Simulation summary

When Ba2Zn2Sn3 [No. 63] is calculated with r2SCAN, the number of 5p electrons per tin atom in filled states is 3.6 and the centroid of the occupied Sn 5p PDOS (E_F = 0) is -2.24 eV.
When CsKGeS3 [No. 12] is calculated with HSE06, the calculated band gap is 3.36 eV.
When FrPt2Se3 [No. 166] is calculated with r2SCAN+rVV10, the CBM effective mass is 0.43 m_0.
We ran r2SCAN on Au13Ga5 [No. 6] and found that its total DOS at the Fermi energy calculated with SOC is 0.24 per eV per atom.
We ran r2SCAN on K2MgB4N4H20 [I41/a] and found that its number of 3p electrons per potassium atom in filled states is 6.0, its DOS-weighted average of E − E_VBM over occupied K 3p states is -11.91 eV, its number of 2p electrons per boron atom in filled states is 2.5, its DOS-weighted average of E − E_VBM over occupied B 2p states is -1.90 eV, its number of 2p electrons per nitrogen atom in filled states is 4.4 and its DOS-weighted average of E − E_VBM over occupied N 2p states is -3.74 eV.
When Sr2MgIn3Sn4 [No. 115] is calculated with r2SCAN (remark: metallic, and in good metals electrons carry most of the heat), the bulk-to-shear modulus ratio is 7.36, the v_l is 2.96 km s⁻¹, the v_t is 1.00 km s⁻¹, the average acoustic velocity is 1.14 km s⁻¹, the θ_D is 109 K and the minimum phonon thermal conductivity is 0.28 W/(m·K).
We ran r2SCAN on LaRhSi2 [No. 11] and found that its optical absorption per unit volume of a small spherical particle in water between 400 and 700 nm is 15 μm²/μm³ and its optical absorption per unit volume of a small spherical particle in water between 700 and 1350 nm is 6.1 μm²/μm³.
When K2Tl3PuO6 [C2/m] is calculated with r2SCAN+U, the net magnetization is 0.00 μB per atom.
We ran r2SCAN on PdTeSe2 [P2/c] and found that its interband contribution to ε_2 at 3 eV is 8.4 and its interband contribution to ε_2 at 5 eV is 2.8.
When MoPt2Cu [No. 47] is calculated with r2SCAN, the magnitude of the Cu quadrupole coupling constant is 7.05 MHz and the highest-frequency Cu NQR line is 3.94 MHz.
When Ba2CuCl6 [P21/c] is calculated with r2SCAN+U+rVV10, the net magnetization is 0.048 T.
When Y4RuIr [No. 14] is calculated with r2SCAN, the ε′(633 nm) is 0.87 and the absorptive part ε_2 of the complex permittivity for 633 nm light is 20.
We ran r2SCAN on LaWO4F [No. 12] and found that its stiffness matrix element C11 is 98.9 GPa, its stiffness matrix element C12 is 29.7 GPa, its stiffness matrix element C13 is 63.6 GPa, its stiffness matrix element C22 is 136 GPa, its stiffness matrix element C23 is 25.8 GPa and its stiffness matrix element C33 is 113 GPa.
When Ca2Ir2P [No. 15] is calculated with r2SCAN, the avg. Im ε_inter for λ from 800 to 2500 nm is 22.
When double perovskite Ba2YNbO6 is calculated with r2SCAN, the number of 5p electrons per barium atom in filled states is 5.9, the DOS-weighted average of E − E_VBM over occupied Ba 5p states is -10.82 eV, the number of 4d electrons per yttrium atom in filled states is 1.3, the DOS-weighted average of E − E_VBM over occupied Y 4d states is -2.35 eV, the number of 4d electrons per niobium atom in filled states is 2.6 and the DOS-weighted average of E − E_VBM over occupied Nb 4d states is -3.21 eV.
We ran r2SCAN on Y7In3C2 [No. 65] and found that its average net Bader charge per Y atom is 1.54 e, its average net Bader charge per In atom is -1.99 e and its average net Bader charge per C atom is -2.40 e.